| formula | case | method | remark | q(E_F = E_VBM), Ge [e] | stable charge state with the Fermi level at the conduction band minimum of Ge [e] |
|---|---|---|---|---|---|
| an O dangling bond (backed by one Ge) near the interface of GeO2 on Ge(110) | 1.6 Å into the amorphous GeO2 from interface 1 | hybrid DFT (HSE06) | one site in one model; shallow levels aren't counted; the defect moves or rebonds away from this site; a nearby site is lower; a lower state of another sort isn't counted; its rebonding leaves an atom further out short of a bond | 0.00 | -1 |